Simulation summary

formula  system  functional  zero-point energy change on adsorption [eV]  work function change on adsorption (one adsorbate per 1.49 nm²) [eV]  highest harmonic wavenumber of the adsorbate [cm-1]
Al(N(CH3)2)2(Me-amd) adsorbed on Al-terminated NiAl(100)  Me-amd: N,N'-dimethylacetamidinate  rev-vdW-DF2  0.05  -0.61  3073